DFT results

| Compound | Symmetry | System | Functional | Remark | Result |
|---|---|---|---|---|---|
| Pt5Ni | P-62m | (10-10) surface, 12.2 Å film | DFT-HSE06 | doubtful: it includes the strain energy of another functional's geometry | surface energy 1.73 J/m² |
| ordered CoGa0.8Al0.2(110) surface | P4/mmm, No. 123 | 6.0 Å thick film | DFT-PBEsol | - | mean distance to the nearest neighbour 2.416 Å; distance between the film's outermost nuclei 4.341 Å; shortest distance between two atoms 2.363 Å |
| AgScZn4 | P6_3mc, No. 186 | - | DFT-r2SCAN | - | density of states within about 0.4 eV of the Fermi level 0.480 states/eV per atom |
| ordered Hf0.5Ti0.5Ge2(110) surface | C2/m, No. 12 | 8.9 Å thick film | DFT-r2SCAN | - | work function 4.35 eV |
| Mo4V(010) surface | C2/m, No. 12 | 6.6 Å thick film | HSEsol+SOC | - | density of states within about 0.2 eV of the Fermi level 0.764 states/eV per atom |
| HfPd3(0001) surface | R-3m, No. 166 | 18.3 Å thick film | PET-MAD-S 1.6 (machine-learned potential) | - | surface energy 1.80 J/m² |
| CdHgMgS3 | - | slab cut parallel to the (010) plane, ~8 Å thick ({100} of the parent tetragonal lattice) | WC | - | ionization potential 5.76 eV |
| Be2Hf | P6/mmm | (11-20) surface, 5.7 Å film | DFT (LDA) | - | density of states within about 0.2 eV of the Fermi level 0.912 states/eV per atom |
| IrTa | - | slab cut parallel to the (101) plane, film thickness ~11 Å, {210}-oriented with respect to the parent cubic axes | DFT-HSE06 | - | density of states within about 0.2 eV of the Fermi level 0.642 states/eV per atom |
| LiRbS2Zn | I-4m2, No. 119 | - | DFT-PBEsol | doubtful: it relaxed to a cell whose proportions differ from the given one's by over 8% | hole mass (harmonic mean over directions) 0.732 m_e |
| Ir3VY2 | R-3m, No. 166 | neutral Ir antisite on the vanadium site, 24-atom cell, chemical potentials of the pure elements | DFT-PBEsol | - | defect formation energy 0.55 eV |
| La4AgAl | P4/mmm | (101) surface, 10.9 Å film | DFT-PBEsol | - | calculated band gap 0.00 eV |
| InRu2Y3(110) surface | P4/mmm, No. 123 | 9.7 Å thick film | PET-OMat-S (machine-learned potential) | - | surface energy 1.25 J/m² |
| ordered Sn0.375Si0.125Ge0.5 | Amm2, No. 38 | - | HSE12s | - | density of states within about 0.4 eV of the Fermi level 0.045 states/eV per atom |
| Al2IrMg4Pt(11-20) surface | P-6m2, No. 187 | 10.8 Å thick film | DFT-HSE06 | - | calculated band gap 0.00 eV |
| BaCF | C2/m, No. 12 | - | DFT-HSE06 | - | calculated smallest direct gap 4.805 eV |